Computed values

intermetallic MoNiCu₂ (space group P4mm, No. 99), (110) surface plane, 9.1 Å thick film / DFT (LDA) / electron work function 4.7 eV
Ag₂HgSiSeTe₃ (space group Cm, No. 8) / DFT-PBEsol / incompressibility 42 GPa
Cu2Sb-type manganese aluminum germanide (space group P4/nmm, No. 129), Zn at the Ge position (Zn_Ge), 1 out of 8 / DFT (LDA) / DOS within ~0.4 eV of EF 0.413 states/eV per atom / spin polarisation of the electronic states near the Fermi level 2.26 % / net spin magnetisation per cell 17 Bohr magnetons / maximum site-projected spin moment 2.362 Bohr magnetons
Ba4ZrTa3O12 (space group R-3m) / hybrid DFT (HSE06) (remark: doubtful: it includes the strain energy of another functional's geometry) / formation energy from the elements -3.0 eV atom⁻¹
L12 PdCu₃, Sn at the Pd position (Sn_Pd), 1 out of 8 / HSEsol / DOS within ~0.4 eV of EF 0.192 states/eV per atom
intermetallic Pt₂AuGa₂ (space group P4/mbm, No. 127) / DFT (r2SCAN) / formation energy from the elements -0.5 eV atom⁻¹
Ca3BSbO3 (space group P63/mmc), S substituting for O, 1 in 18 / DD-RSH-CAM / calculated largest gap near EF 3.349 eV / calculated HOMO-LUMO gap 3.349 eV
Ti₂W₃C₂N₃ (space group P3m1, No. 156), neutral W vacancy (V_W) (site 2 of 3), 40 atoms per supercell / BLYP (remark: doubtful) / net spin magnetisation per cell 0.014 Bohr magnetons
YZrZn2 (space group P4/mmm), (110) surface, 9.6 Å film / DFT-PBEsol / DOS within ~0.2 eV of EF 0.951 states/eV per atom
In₅N₂P₂Sb (space group I4̄m2, No. 119), (100) surface plane, 7.8 Å thick film / DFT-PBEsol / DOS within ~0.2 eV of EF 0.110 states/eV per atom
intermetallic Au₆CuSn₁₂ (space group R3̄, No. 148) / optB86b-vdW (remark: doubtful: it includes the strain energy of another functional's geometry) / formation energy from the elements -0.1 eV atom⁻¹
orthorhombic antimony(III) selenide (space group Pnma, No. 62), P at the Se position (P_Se) (3-fold site), 1 out of 24 / DFT (LDA) (remark: doubtful: it includes the strain energy of another functional's geometry) / ΔE_sub 1.3 eV